| Crystal | System | Method | Remark | Fermi level above the valence band edge [eV] | Optical effective mass of the electrons [m_e] | Unscreened plasma energy [eV] |
|---|---|---|---|---|---|---|
| AlAs:Te (F-43m, N_Te = 3.4×10²⁰ cm⁻³, 1.56% of As sites) | periodic neutral impurities, r2SCAN lattice of the undoped host, spin-orbit coupling neglected | LAK on r2SCAN geometries | the same calculation in HSE06 missed its lab check | 2.353 | 0.404 | 1.08 |